Computed values

interstitial C near the interface between nitrided SiO2 and the (11-20) face of 4H-SiC, 2.3 Å into the 4H-SiC from interface 2, bonded to 1 C + 1 N + 1 Si at charge +2, bonded to 4 Si at charge -1
functional: HSE
remark: one site in one model; one charge is only metastable; the defect moves or rebonds away from this site; its depth differs with its charge; this method missed its lab check
defect level (+2/+1) above EV of 4H-SiC: -0.24 eV
EC − E(+2/+1) for 4H-SiC: 3.38 eV
+2/+1 CTL referenced to the VBM of amorphous SiO2: 2.36 eV
(+2/+1) charge transition level below the CBM of amorphous SiO2: 5.12 eV

near-interface V_Si at Al2O3/4H-SiC(0001), interface 1: Al2O3 on the (0001) Si-polar face of 4H-SiC, site 5.9 Å into the 4H-SiC, 4 C neighbours
functional: TASK
remark: one site in one model; the defect moves or rebonds away from this site; the same calculation in HSE06 missed its lab check
defect level (+2/+1) above EV of 4H-SiC: 1.06 eV
defect level (+1/0) above EV of 4H-SiC: 1.82 eV
defect level (0/-1) above EV of 4H-SiC: 0.98 eV